Q: What does ωB97X-D3(BJ) give for the gas-phase insertion Pt(MeCp)(CH3)3 + SiHCl → Pt(SiHClCH3)(MeCp)(CH3)2?
A: The Hirshfeld charge on the Pt in the product is 0.40 e and the Hirshfeld charge on the Si in the product is 0.23 e.